Simulation summary

Q: What does r²SCAN give for TlO₃Cl(11-20) in R3m (film thickness 6.0 Å)?
A: The calculated band gap Eg is 4.98 eV.